hexagonal close-packed Lu by optB86b-vdW → spin moment per Lu atom 0.00 μ_B